Mn2Fe3Ni5 (space group P2/m); DFT (r2SCAN) (remark: doubtful: the cells may be in different spin or electronic states, so their differences needn't come from the stated change); N(E) within ~0.4 eV of EF 0.620 states/eV per atom
Y2RuNi3P4 (space group P-4m2, tetragonal); DFT (PBEsol); N(E) within ~0.4 eV of EF 0.436 states/eV per atom